formula, system, functional, remark, "log10(rate/s⁻¹) per free site, from the gas at 1 Torr and 25 °C", "log10(rate/s⁻¹) per free site, from the gas at 1 Torr and 250 °C", "log10(rate/s⁻¹) per free site, from the gas at 1 Torr and 600 °C", log10 of the first-order rate constant in s⁻¹ for reaction of the adsorbed reactant at 25 °C, log10 of the first-order rate constant in s⁻¹ for reaction of the adsorbed reactant at 250 °C, log10 of the first-order rate constant in s⁻¹ for reaction of the adsorbed reactant at 600 °C
Si(111) with one H bonded to every outermost Si atom, "etch step (*Si)GeH(OH)2 + HF(g) → *SiH + GeHF(OH)2(g) (HF breaking the last Ge-Si back bond), cell area 1.15 nm²", transition-state theory on r²SCAN+rVV10, this method missed its lab check on barriers, -18.6, -9.6, -4.7, -17.0, -4.3, 2.6